Task: estimate the LDA result for Cd2Sn2Se3Te (Amm2) (remark: doubtful: it includes the strain energy of another functional's geometry).
Answer: formation energy from the elements -0.24 eV per atom

Task: estimate the SevenNet-0 (machine-learned potential) result for Y4Si2SeS (R3m).
Answer: Voigt–Reuss–Hill shear modulus 22.69 GPa, Young's modulus E in the Hill approximation 60.48 GPa, C11 77.40 GPa, C12 39.79 GPa, C13 54.54 GPa and C33 107.2 GPa

Task: estimate the PET-OMat-S (machine-learned potential) result for Mn2CoAl3 (P4/mmm).
Answer: Voigt–Reuss–Hill shear modulus 91.58 GPa, Young's modulus E in the Hill approximation 228.4 GPa, C11 307.2 GPa, C12 73.98 GPa, C13 111.9 GPa and C33 174.5 GPa

Q: What does HSE06+BSE give for C6H2I4 (P2_1/c)?
A: The binding energy of the lowest Q = 0 exciton is 0.870 eV and the 589 nm refractive index with excitonic contributions included is 2.424.

Task: estimate the GGA-PBEsol result for CuInSn2O6 (R3) (remark: doubtful: the average over energy may be far from the value at the Fermi level itself, and can even change the other way).
Answer: DOS within ~0.2 eV of EF 0.706 states/eV per atom

Q: What does r2SCAN+D3(BJ)-ATM+SOC give for AgAuCu3In (P-3m1) (P-3m1 order with 100% unlike pairs)?
A: The cell volume per atom is 14.8 Å³/atom.

Task: estimate the HSE06 result for Ta5Cr4Mo (P4/mmm) (on the lattice of Ta5W4Mo).
Answer: computed band gap 0.00 eV

Q: What does vdW-DF2 give for FeIn2S4 (I-4)?
A: The DOS within ~0.2 eV of EF is 0.497 states/eV per atom, the DOS spin polarization near EF is -100 % and the largest local magnetic moment (spin contribution) is 3.234 Bohr magnetons.